Calculated properties

We ran r2SCAN+rVV10 on YScInN3 (yttrium scandium indium nitride) (P3m1, #156) (remark: without LO-TO splitting) and found that its maximum zone-center phonon frequency (no LO-TO splitting) is 608 cm⁻¹.
We ran MACE-MPA-0 (machine-learned potential) on BaSc2HfO6 (R32) (remark: without LO-TO splitting) and found that its maximum zone-center phonon frequency (no LO-TO splitting) is 709 cm⁻¹.
When a two-dimensional structure of BiSbSeTe2 (+2% in-plane biaxial strain) is calculated with PET-OMAD-S (machine-learned potential) (remark: without LO-TO splitting), the maximum zone-center phonon frequency (no LO-TO splitting) is 173 cm⁻¹.
We ran MACE-MPA-0 (machine-learned potential) on intermetallic AgCu2Ga (P4/mmm, #123) (remark: doubtful: it relaxed to a cell whose proportions differ from the given one's by over 8%; without LO-TO splitting) and found that its maximum zone-center phonon frequency (no LO-TO splitting) is 172 cm⁻¹.